Calculated properties

According to a search for surface states (r²SCAN), CaV2O6 [C2/m] (face: (2 0 -1), atoms: as cut) has a calculated energy range of the band gap covered by surface states of 0.52 eV, a calculated extent of occupied surface states into the band gap of 0.52 eV and a calculated energy depth to which empty surface states extend into the bandgap of 0.00 eV. At the a search for surface states (r²SCAN) level, ordered Sc₀.₅In₀.₅N [Pmc2₁] (face: (1 1 0)) shows a calculated energy range of the band gap covered by surface states of 0.58 eV, a calculated extent of occupied surface states into the band gap of 0.32 eV and a calculated energy depth to which empty surface states extend into the bandgap of 0.26 eV.